First-principles data

## interstitial H near the interface of amorphous Al2O3 on amorphous SiO2, 5.1 Å into the amorphous SiO2 from interface 1, bonded to 1 O at charge +1, bonded to 1 Si at charge -1
HISS results
remark: one site in one model; shallow levels aren't counted; its depth differs with its charge
preferred charge state for a Fermi level at the valence band top of amorphous Al₂O₃: 1 e
stable defect charge for the Fermi level at the bottom of the conduction band of amorphous Al₂O₃: -1 e